Simulation summary

tetragonal intermetallic Ir3Co4 in I4/mmm was studied in DFT (r2SCAN), where its E_f equals 0.1 eV/atom.